Calculated properties

HfZrO4 (space group Pc), Sc on Hf's site next to Y on Hf's site, polar orthorhombic phase, Hf and Zr in alternate (001) planes, charge 0, atom: Sc with 7 O at 2.09 to 2.44 Å, part of the defect; r2SCAN; ground-state Bader charge of Sc: 2.11 e